- P-doped NiGe(212)/Ge(001) interface (P on Ge site), 0.78×10¹⁴ per cm²: r2SCAN (remark: the Fermi level reaches a band edge; an idealized interface; this method failed its lab check) electron Schottky barrier height shift, doped minus undoped -0.01 eV
- As replacing Si at the interface between C49-TiSi2(021) and Si(110), 0.6×10¹⁴ per cm²: r2SCAN (remark: an idealized interface; this method failed its lab check) electron Schottky barrier height shift, doped minus undoped -0.06 eV
- substitutional Ti on the Co site at the CoSi2(001)/Si(001) interface (7-fold model), 1.69×10¹⁴ per cm²: r2SCAN (remark: another sort of site lies lower; a lone dopant may differ; an idealized interface; this method failed its lab check) electron Schottky barrier height shift, doped minus undoped -0.15 eV
- Zr impurity at the Ni site of the NiSi(100)/Si(111) heterointerface, 1.3×10¹⁴ per cm²: r2SCAN (remark: another sort of site lies lower; an idealized interface; this method failed its lab check) electron Schottky barrier height shift, doped minus undoped 0.08 eV
- Zn-for-Ga substitution at the NiAl/GaAs interface, NiAl(001) ∥ GaAs(001), 0.78×10¹⁴ per cm²: r2SCAN (remark: a nearly equal site gives another shift; an idealized interface; this method failed its lab check on Si and Ge) electron Schottky barrier height shift, doped minus undoped 0.19 eV
- As-doped TiC(111)/4H-SiC(0001) interface (As on Si site), 0.76×10¹⁴ per cm²: r2SCAN (remark: an idealized interface; this method failed its lab check on Si and Ge) electron Schottky barrier height shift, doped minus undoped -0.02 eV
- Te_Si substitutional impurity at the NiSi2(001)∥Si(001) interface, 0.84×10¹⁴ per cm²: r2SCAN (remark: the Fermi level reaches a band edge; an idealized interface; this method failed its lab check) electron Schottky barrier height shift, doped minus undoped -0.24 eV
- chlorine at an interfacial interstitial position in the NiSi(001)/Si(001) contact, 1.12×10¹⁴ per cm²: r2SCAN (remark: another sort of site lies lower; an idealized interface; this method failed its lab check) electron Schottky barrier height shift, doped minus undoped -0.13 eV